Simulation summary

r2SCAN predicts that GaZr3C2 (P63/mmc, hexagonal) has a surface energy γ of the lowest-energy face in its most stable termination at the carbon-rich limit of 1.85 J m-2 and an electron work function for the energetically most favorable surface orientation and termination in the carbon-rich limit of 4.50 eV.
r2SCAN predicts that Nb3AlC2 (P63/mmc) has a surface energy γ of the lowest-energy face in its most stable termination at the carbon-rich limit of 2.15 J m-2 and an electron work function for the energetically most favorable surface orientation and termination in the carbon-rich limit of 3.95 eV.